Within HSE06 on r2SCAN geometries, an In atom (bonded to 6 O; 3.47 Å from the defect) at interstitial H (charge +1; as a hydroxyl; nearest metals Ga at 2.4 Å, Ga at 2.6 Å, Zn at 2.6 Å, Zn at 2.9 Å and Ga at 3.0 Å) in amorphous InGaZnO4 of low density (5.53 g/cm³) (remark: such values missed their lab check, which had only other elements; a learned potential made the glass; the sign means little, as η is near 1) is found to have a C_Q(¹¹⁵In) of 188 MHz.